DFT results

[AM05] Pt2Fe3Si2 [C2/m]: magnetization M = 0.94 Bohr magnetons per atom
[PBEsol] YScB4 [P6/mmm], Hf substituting for Y, 1 in 9: substitutional energy = -1.03 eV
[HSEsol] Fe₃Co₄Pt [I4/mmm, tetragonal], neutral Fe-on-Co antisite, 32-atom host supercell: D(E) averaged from about 0.4 eV below to about 0.4 eV above EF = 0.352 states/eV per atom, electron spin polarization in an energy window around EF = -37.89 %, total magnetic moment per cell = 69.86 μB, highest spin moment of any atom = 3.407 μB
[PBEsol+SOC] (100) Fe₂PtNi surface [I4/mmm, tetragonal], 3.6 Å thick layer: E_vac − EF = 4.78 eV
[HSE06] Al2GeS [I-42d], (110) surface, 9.9 Å film: computed smallest direct gap = 1.105 eV
[PBEsol+DMFT] HfTaNb [Cm, monoclinic]: largest long-lived d-shell local moment in the paramagnetic state = 0.174 μB, maximum equal-time d-shell moment = 1.743 μB, quasiparticle mass enhancement factor m*/mb = 1.054
[r²SCAN] (110) Ga₇Al₃ surface [C2/m, monoclinic], 7.7 Å thick layer: E_vac − EF = 4.50 eV
[vdW-DF-cx] PbCdI₄ [C2/m, monoclinic], two-dimensional crystal, 2-layer-thick film: IP = 6.11 eV
[TASK] BaSiF6 [Fm-3m], (110) surface, 12.1 Å film: computed band gap Eg = 7.55 eV
[GAM] Na2ScCrSe4 [P2/m]: highest spin moment of any atom = 3.340 μB
[WC] CsCuSe₄ [P2₁2₁2₁, orthorhombic]: computed largest energy gap near the Fermi level = 0.743 eV, computed energy gap between occupied and unoccupied states = 0.743 eV
[PBEsol+D3] (100) MgZn₂Se₃ surface [I-4m2, tetragonal], 10.1 Å thick layer: electron affinity = 3.75 eV
[TPSS] V₆RhPt [Pm-3, cubic], Fe-on-Rh substitution, 1 of 4 replaced (remark: doubtful: it includes the strain energy of another functional's geometry): substitutional energy = 0.50 eV
[r²SCAN] K₂AgAuTe₂ [P-6m2, hexagonal]: D(E) averaged from about 0.2 eV below to about 0.2 eV above EF = 0.028 states/eV per atom
[HSE06] WPd₂ [Immm, orthorhombic], neutral Pd-on-W antisite, 27-atom host supercell: D(E) averaged from about 0.4 eV below to about 0.4 eV above EF = 0.488 states/eV per atom
[LDA] Nb5Ge3 [P63/mcm], neutral Nb vacancy (8-fold site), 32-atom cell: D(E) averaged from about 0.4 eV below to about 0.4 eV above EF = 0.691 states/eV per atom
[optB86b-vdW] Nb4Mo [I4/m], (110) surface, 20.6 Å film (remark: doubtful: it includes the strain energy of another functional's geometry): surface energy = 2.71 J/m2
[r²SCAN] (010) ZrMo₃C₂N₂ surface [C2/m, monoclinic], 4.4 Å thick layer: computed band gap Eg = 0.00 eV
[TM] Mo₇Ni [Im-3m, cubic], Pd-on-Ni substitution, 1 of 4 replaced: D(E) averaged from about 0.4 eV below to about 0.4 eV above EF = 0.869 states/eV per atom
[LDA] Cs2CuBrCl6 [I4/mmm], I substituting for Br, 1 in 4 (remark: doubtful: it includes the strain energy of another functional's geometry): substitutional energy = -0.08 eV
[EAM (force field)] Pt₄PdNi₅ [P4/mmm, tetragonal]: average volume per atom = 12.7 Å3/atom
[r²SCAN] BaMg11Zn [P-1], neutral Mg vacancy (next to 2 Ba, 9 Mg and 1 Zn), 26-atom cell: D(E) averaged from about 0.4 eV below to about 0.4 eV above EF = 0.460 states/eV per atom
[PBEsol] V7Rh [I4/mmm]: ΔEf = -0.20 eV per atom
[optPBE-vdW] ZnGa₃Al₁₂ [P4/mmm, tetragonal], neutral N interstitial, 32-atom host supercell, chemical potentials taken from the elemental phases (remark: doubtful: it includes the strain energy of another functional's geometry): formation energy E_f = -0.66 eV